{"compound": "VB3", "space_group": "R-3m", "system": "+0.8% uniaxial strain along [1-100]", "method": "r2SCAN meta-GGA", "lattice constant c [Å]": 24.95, "theoretical density [g/cc]": 4.430, "nearest-neighbor distance averaged over all atoms [Å]": 1.821, "minimum distance from B to its nearest neighbors [Å]": 1.699, "maximum distance from B to its first-shell neighbors [Å]": 2.142, "⟨ε⊥⟩ [%]": -0.111}
{"compound": "CrZr4N5", "space_group": "R-3m", "system": "+1.2% uniaxial strain along [0001]", "method": "DFT (PBEsol)", "remark": "doubtful", "magnetic moment per atom [μ_B/atom]": 0.20}
{"compound": "GdPd2Si2", "space_group": "I4/mmm", "system": "-4.5% uniaxial strain along [001], other dimensions held", "method": "DFT (PBEsol)", "magnetic moment per atom [μ_B/atom]": 1.41}
{"compound": "Co3Ru6Mo", "space_group": "P3m1", "system": "+2% biaxial strain in the (10-10) plane", "method": "HSE06 hybrid DFT", "magnetic moment per atom [μ_B/atom]": 0.68}
{"compound": "TaNbAu8Ag2", "space_group": "P4/mmm", "method": "DFT (PBEsol)", "a [Å]": 2.891, "lattice constant c [Å]": 24.27, "theoretical density [g/cc]": 16.91, "nearest-neighbor distance averaged over all atoms [Å]": 2.852}
{"compound": "Zn8PbHgSe6Te4", "space_group": "C2", "method": "PET-OMat-S (machine-learned potential)", "remark": "without LO-TO splitting", "top zone-centre optical mode [cm-1]": 205}
{"compound": "ordered CdSn0.5Ge0.5S3", "space_group": "R3", "system": "on the lattice of Zn2SnGeS6", "method": "HSE06+D3(BJ)", "computed Eg [eV]": 1.44}
{"compound": "AgMn2SbTe4", "space_group": "I-42m", "system": "on the lattice of AgCu2SbTe4", "method": "HSE06 hybrid DFT", "largest local spin magnetic moment μ_spin [μB]": 4.487}
{"compound": "CoFe3", "space_group": "Immm", "method": "DFT (PBEsol)", "volume [Å3/atom]": 11.0}
{"compound": "alpha-VSr2O4", "space_group": "I4/mmm", "system": "-1.5% biaxial strain in the (001) plane", "method": "mBEEF", "density of states N(E) averaged over approximately EF ± 0.2 eV [states/eV per atom]": 0.213, "degree of spin polarisation around EF [%]": 99.44, "largest local spin magnetic moment μ_spin [μB]": 1.052}
{"compound": "TaC", "space_group": "P-62m", "system": "on the lattice of TaN", "method": "r2SCAN meta-GGA", "nearest-neighbor distance averaged over all atoms [Å]": 2.125, "average distance from the C site to its 5 nearest neighbors [Å]": 2.143}
{"compound": "RuV7", "space_group": "I4/mmm", "system": "-3% uniaxial strain along [001]", "method": "PET-OMat-S (machine-learned potential)", "volume [Å3/atom]": 13.2}
{"compound": "In3BAs4", "space_group": "Amm2", "method": "HSE06 hybrid DFT", "remark": "doubtful: it includes the strain energy of another functional's geometry", "formation enthalpy [eV/atom]": -0.05}
{"compound": "NiCo3Fe3", "space_group": "Fmm2", "method": "MACE-MPA-0 (machine-learned potential)", "formation enthalpy [eV/atom]": 0.03}
{"compound": "Ti2In2O7", "space_group": "C2/m", "system": "-1% biaxial strain in the (001) plane", "method": "B1WC", "computed smallest valence-to-conduction band gap at the same k-point [eV]": 4.727}
{"compound": "AlGa6N3As4", "space_group": "Imm2", "system": "+2.25% shear strain between [010] and [001]", "method": "N12", "strain energy Es [meV per atom]": 1.767, "shear stress τ [GPa]": 1.491}
{"compound": "Sr4Sb2O", "space_group": "I4mm", "method": "vdW-DF2", "volume [Å3/atom]": 32.6}
{"compound": "CoPt3V4", "space_group": "P4/mmm", "system": "on the lattice of V4Ru3Co", "method": "optPBE-vdW", "density of states N(E) averaged over approximately EF ± 0.2 eV [states/eV per atom]": 1.676, "degree of spin polarisation around EF [%]": 6.76, "largest local spin magnetic moment μ_spin [μB]": 0.412}
{"compound": "Cu2ZnSi2", "space_group": "C2/m", "method": "WC", "computed Eg [eV]": 0.00}
{"compound": "MgCrMn2B4", "space_group": "Pmmm", "method": "DFT (PBEsol)", "bulk modulus K [GPa]": 197}
{"compound": "ReMo4S9Te", "space_group": "Cm", "system": "-0.8% biaxial strain in the (001) plane", "method": "HSE03", "computed Eg [eV]": 0.00}
{"compound": "Al3Ru", "space_group": "P63/mmc", "method": "DFT-LDA", "density of states N(E) averaged over approximately EF ± 0.2 eV [states/eV per atom]": 0.255}
{"compound": "ordered Cs2AuAs0.5Sb0.5", "space_group": "Amm2", "method": "r2SCAN meta-GGA", "hole effective mass mh* harmonically averaged over directions [m_0]": 1.123}
{"compound": "arsenic monosulfide (AsS)", "space_group": "P63mc", "method": "rev-vdW-DF2", "mean Fermi velocity ⟨vF⟩ [10⁵ m/s]": 3.695, "ΔE (vs. C2/c phase) [meV per atom]": 482.7}